Simulation summary

| formula | space group | system | method | remark | result |
|---|---|---|---|---|---|
| ZrTiN2 | C2/m | -3% uniaxial strain along [001] | PET-MAD-S 1.6 (machine-learned potential) | - | strain energy 10.33 meV/atom; uniaxial stress (tension positive) -10.25 GPa |
| ferroelectric orthorhombic hafnium dioxide | - | (001)-plane biaxial strain: -2.4% | RPBE | - | strain energy 18.33 meV/atom; ⟨σ$_{∥}$⟩ (tension positive) -10.84 GPa |
| Hf$_{2}$CN | R$\bar{3}$m, No. 166 | (11$\bar{2}$0)-plane biaxial strain: +1% | PET-MAD-S 1.6 (machine-learned potential) | - | strain energy 3.676 meV/atom; ⟨σ$_{∥}$⟩ (tension positive) 4.709 GPa |
| Fe2PtMn9 | P4/mmm | +1.5% uniaxial strain along [100] | SevenNet-0 (machine-learned potential) | - | strain energy 0.352 meV/atom; uniaxial stress (tension positive) 0.709 GPa |
| ordered TiSi$_{0.5}$Ge$_{0.5}$ | Pmmm, No. 47 | (001)-plane biaxial strain: -1.5% | PBEsol | doubtful | strain energy 6.563 meV/atom |
| InSbSeTe$_{2}$ | R3m, No. 160 | +0.75% uniaxial deformation along [1$\bar{1}$00] | LDA | - | strain energy 0.300 meV/atom; uniaxial stress (tension positive) 0.449 GPa |
| AlGa$_{2}$As$_{2}$Sb | Cm, No. 8 | under uniaxial strain of -2.25% in the [001] direction, other dimensions fixed | PET-OMAD-S+D3(BJ) (machine-learned potential) | - | strain energy 3.596 meV/atom; uniaxial stress (tension positive) -2.173 GPa |
| Ag3Cu3Sn2 | Pmm2 | -2% biaxial strain in the (001) plane | PBEsol | doubtful | strain energy 4.801 meV/atom |
| SnHfSr$_{2}$O$_{6}$ | I4/m, No. 87 | (001)-plane biaxial strain: +3% | PBEsol | - | strain energy 20.22 meV/atom; ⟨σ$_{∥}$⟩ (tension positive) 8.021 GPa |
| ordered HgSe$_{0.4}$Te$_{0.6}$ | R3m, No. 160 | (001)-plane biaxial strain: +1% | PBEsol | - | strain energy 1.515 meV/atom; ⟨σ$_{∥}$⟩ (tension positive) 0.730 GPa |
| AuIn2Sn2Sb | R3m | +1.2% biaxial strain in the (0001) plane | PBEsol | doubtful | strain energy 1.417 meV/atom |
| SnCdCu$_{2}$ | P$\bar{6}$m2, No. 187 | (11$\bar{2}$0)-plane biaxial strain: -1.2% | PBE | doubtful | strain energy 1.226 meV/atom |